First-principles data

At the DD-PBE0 on HSE06 geometries level, the vacancy-Si pair (V(N)–Si(B)) in h-boron nitride (#194) (at the measured lattice, charge -1, spin 1/2, about C2 symmetry, nucleus: B with 3 N at 1.40 to 1.44 Å, 4.13 Å from the atom with the most spin, mean of 2 alike) shows an isotropic ¹¹B hyperfine coupling constant of 2.98 MHz, a ¹¹B anisotropic hyperfine constant b (A∥ = a + 2b) of 0.85 MHz, a boron-11 quadrupole coupling constant (QCC) of 3.80 MHz and an atomic spin population (Voronoi partitioning) of 0.006 electrons.